DFT results

According to HSE06 on r2SCAN geometries, an O atom (bonded to 1 In, 1 Ga and 1 Zn; 3.92 Å from the defect) at an O vacancy holding one H (charge -1; as H on metal; the missing O was bonded to 2 In and 1 Ga; nearest metals Zn at 1.7 Å, In at 2.0 Å, In at 2.5 Å, Zn at 3.0 Å and Ga at 3.5 Å) in InGaZnO4 (amorphous, quench rate = 270 K/ps) (remark: such values missed their lab check; a learned potential made the glass; it may ionize in a larger cell; metals trap two of the electrons, and in HSE06 such forms are almost never as stable as charge +1) has a ¹⁷O NMR quadrupolar coupling parameter C_Q of 4.35 MHz.